amorphous InGaZnO4 of low density (4.75 g/cm³), O atom (bonded to 2 In and 1 Ga; 3.09 Å from the defect) at an O vacancy (charge 0; the missing O was bonded to 3 In; nearest metals In at 1.7 Å, In at 1.9 Å, In at 2.0 Å, Zn at 3.1 Å and Zn at 3.4 Å) by LAK on r²SCAN geometries (remark: such values missed their lab check; a learned potential made the glass) → ¹⁷O quadrupolar coupling constant C_Q 2.86 MHz